Q: What does DFT (PBEsol) give for CoIrAgAl3 (I4/mmm)?
A: The mean density of states in a window of roughly ±0.4 eV centred on EF is 0.384 states/eV per atom, the GH is 57.40 GPa, the Young's modulus (Voigt–Reuss–Hill average) is 153.1 GPa, the C11 is 273.1 GPa, the C12 is 91.80 GPa and the C13 is 142.1 GPa.

Q: What does r2SCAN+D3(BJ) give for Ta2Pt3S4Se6 (P3m1)?
A: The mean density of states in a window of roughly ±0.4 eV centred on EF is 0.303 states/eV per atom.

Q: What does LAK give for MoO2 (Pa-3, #205)?
A: The mean density of states in a window of roughly ±0.4 eV centred on EF is 0.223 states/eV per atom, the spin polarization P close to the Fermi level is 99.93 % and the maximum site-projected spin moment is 1.953 Bohr magnetons.

Q: What does HSEsol give for BaGa6 (Cmcm, #63)?
A: The mean density of states in a window of roughly ±0.4 eV centred on EF is 0.270 states/eV per atom.

Q: What does MS1 give for NiCu4 (P4_2/m, #84)?
A: The mean density of states in a window of roughly ±0.4 eV centred on EF is 0.514 states/eV per atom.

Task: estimate the MS-PBEl result for HfNiGe (Pnma, #62) (remark: doubtful: the average over energy may be far from the value at the Fermi level itself, and can even change the other way).
Answer: mean density of states in a window of roughly ±0.4 eV centred on EF 0.382 states/eV per atom

Task: estimate the HSE06 hybrid DFT result for Cr3NiN (P-4m2, #115).
Answer: mean density of states in a window of roughly ±0.4 eV centred on EF 0.706 states/eV per atom

Q: What does r2SCAN-L give for Nb2NiAl3 (P6_3/mmc, #194)?
A: The mean density of states in a window of roughly ±0.4 eV centred on EF is 0.502 states/eV per atom.

Task: estimate the DFT (PBEsol) result for NbCoGe (Pnma) (+2.25% uniaxial strain along [001], other dimensions held).
Answer: mean density of states in a window of roughly ±0.4 eV centred on EF 0.646 states/eV per atom, elastic strain energy 7.237 meV/atom and uniaxial tensile stress (negative in compression) 7.511 GPa

Q: What does DFT (PBEsol) give for Al6N4PAs (P3m1, #156)?
A: The mean density of states in a window of roughly ±0.4 eV centred on EF is 0.149 states/eV per atom.

Task: estimate the r2SCAN meta-GGA result for Ba3Ta2CrO9 (P-3m1) (-2% uniaxial strain along [0001]).
Answer: mean density of states in a window of roughly ±0.4 eV centred on EF 0.138 states/eV per atom, spin polarization P close to the Fermi level -68.24 %, maximum site-projected spin moment 2.311 Bohr magnetons, elastic strain energy 4.481 meV/atom and uniaxial tensile stress (negative in compression) -5.469 GPa

Task: estimate the DFT (PBEsol) result for Sc8C2N2Se3S (C2/m, #12) (-4.5% biaxial strain in (001), no Poisson relaxation).
Answer: mean density of states in a window of roughly ±0.4 eV centred on EF 0.246 states/eV per atom, elastic strain energy 69.84 meV/atom and ⟨σ∥⟩ (tension positive) -17.82 GPa